Simulation summary

ordered Sn0.5Ge0.25Si0.25O2 in P2, Al substituting for Ge (Al(Ge)), 1/4 substitution by MACE-MPA-0 (machine-learned potential) => substitutional energy -3.0 eV